Computed values

We ran EAM (force field) on 2H-Ag (-1.2% biaxial strain in the (0001) plane) and found that its frequency of the lowest Γ-point optical mode (negative values denote imaginary frequencies) is 75.66 1/cm.

When LuAu2B2C [I4/mmm] is calculated with PBEsol, the (ρλ)_c is 19.18 10⁻¹⁶ Ω m².

When NbW3S8 [Cm] (-3% uniaxial strain along [010], other dimensions held) is calculated with r²SCAN+D3(BJ), the calculated electronic band gap is 0.00 eV.

When Cs6OBr4 [R-3c] (-1.5% biaxial strain in the (10-10) plane) is calculated with PBEsol, the calculated minimum direct band gap is 2.009 eV.

We ran LDA on Cs2Al2Br3Cl3 [Fmm2] (on the lattice of Cs2Tl2Br3Cl3) (remark: doubtful: a control may not isolate what it is meant to, or may not be quite as described) and found that its calculated minimum direct band gap is 2.261 eV.

We ran PBEsol on LaLuO3 [P3m1] (-0.8% biaxial strain in the (0001) plane) (remark: without LO-TO splitting) and found that its ω_max(Γ) is 526 1/cm.

When VWN2 [R-3m] (at 5 GPa) is calculated with PBE (remark: doubtful), the ΔV/V is -1.438 %.

When FeCoPtNi [Pmmm] is calculated with PBEsol, the mean density of states in a window of roughly ±0.2 eV centred on E_F is 0.728 states/eV per atom, the avg. Fermi velocity v_F is 3.646 10⁵ m/s, the degree of spin polarisation around E_F is -41.87 % and the maximum atom-resolved spin moment is 2.833 μ_B.

We ran rev-vdW-DF2 on CdSiF6 [P4/mmm] (remark: doubtful) and found that its length of lattice vector c is 8.645 Å.

When Ti3HfCN3 [R3m] is calculated with PET-OMat-S (machine-learned potential), the frequency of the lowest Γ-point optical mode (negative values denote imaginary frequencies) is 114.0 1/cm.

When ZnPtF6 [R-3] is calculated with PBE, the calculated minimum direct band gap is 1.986 eV.

When CsZnBr3 [P6_3/mmc] is calculated with PET-OMat-S (machine-learned potential), the volume is 34.3 Å³/atom.